Formula  Space group  System  Functional  Result
pyrochlore Y2Mo2O7  -  under uniaxial strain of +1.6% in the [001] direction  PBEsol  average DOS within approximately ±0.4 eV of the Fermi level 0.303 states/eV per atom; spin polarization near the Fermi level 84.10 %; max. atomic spin moment ms 1.077 μB; elastic strain energy 2.228 meV per atom; σ_uniaxial (tensile > 0) 3.848 GPa
Ta6CrMo5  Immm  -  r2SCAN  volume 16.3 A^3/atom
Na2MgH4  I4/mmm  -  r2SCAN  Hill shear modulus 25.73 GPa; Young's modulus (Voigt–Reuss–Hill average) 61.10 GPa; elastic stiffness constant C12 13.01 GPa; elastic stiffness constant C13 18.66 GPa; elastic stiffness constant C33 62.09 GPa
3R-copper indium oxide  -  sheared by +1.5% between the [1-100] and [11-20] axes  r2SCAN  elastic strain energy 0.523 meV per atom; τ_shear 0.818 GPa